* amorphous indium-zinc oxide (1:1 In:Zn), O atom (neighbours Zn at 1.93 Å (which has 4 O), Zn at 1.97 Å (4 O), In at 2.11 Å (6 O), Zn at 2.11 Å (4 O)), defect-free, quenched sample 5, 1 eV broadening, energy scale calibrated to ZnO's measured peak: r2SCAN with a full core hole (remark: not checked against measurements; a learned potential made the glass) σ_peak of the O K-edge absorption (single peak) 1.05 Mb